When the (010) Sc2S3 surface [C2/c, no. 15] (21.7 Å thick film) is calculated with DFT (r2SCAN), the electron affinity χ is 4.39 eV.

We ran hybrid DFT (HSE06) on the (100) In3Al2P2As3 surface [Imm2, no. 44] (8.2 Å thick film) and found that its electron affinity χ is 3.80 eV.

We ran DFT (LDA) on the (11-20) surface of MgPb3S4 [R-3m] (10.1 Å film) and found that its electron affinity χ is 4.28 eV.

We ran HSEsol on the (100) MgZn4Se5 surface [I-4, no. 82] (18.0 Å thick film) and found that its electron affinity χ is 4.42 eV.

We ran r2SCAN+D3(BJ)-ATM on a sheet of GeAsSe [C2/m] (5 layers) and found that its electron affinity χ is 4.25 eV.

When a neutral As vacancy in a sheet of Sb3AsS6 (40-atom cell) is calculated with hybrid DFT (HSE06) (remark: doubtful), the electron affinity χ is 5.31 eV.

When the (10-10) surface of RbKNaSb [P-3m1] (14.6 Å film) is calculated with DFT-PBEsol, the electron affinity χ is 1.61 eV.

We ran PBEsol+D3 on the (010) GaBiO4 surface [Cmmm, no. 65] (10.1 Å thick film) and found that its electron affinity χ is 7.49 eV.

We ran hybrid DFT (HSE06) on the (100) Hg2SeTe surface [P-4m2, no. 115] (15.7 Å thick film) and found that its electron affinity χ is 4.73 eV.

We ran DFT (r2SCAN) on the (11-20) BaBi2O6 surface [P-31m, no. 162] (8.4 Å thick film) and found that its electron affinity χ is 5.77 eV.

We ran N12 on the (100) surface of Li2RaSiS4 [I-42m] (13.2 Å film) and found that its electron affinity χ is 2.70 eV.

We ran hybrid DFT (HSE06) on the (11-20) MgZn2P2 surface [P-3m1, no. 164] (3.9 Å thick film) and found that its electron affinity χ is 3.28 eV.

We ran hybrid DFT (HSE06) on the (11-20) surface of Na4CdAs2 [R-3m] (12.8 Å film) and found that its electron affinity χ is 3.06 eV.

When the (100) NaAgN2O4 surface [Fdd2, no. 43] (9.6 Å thick film) is calculated with DFT (r2SCAN), the electron affinity χ is 3.45 eV.

When the (11-20) NaAcTe2 surface [R-3m, no. 166] (9.4 Å thick film) is calculated with hybrid DFT (HSE06), the electron affinity χ is 2.51 eV.

We ran BEEF-vdW on the (110) CsVCl6 surface [F-43m, no. 216] (14.2 Å thick film) and found that its electron affinity χ is 6.47 eV.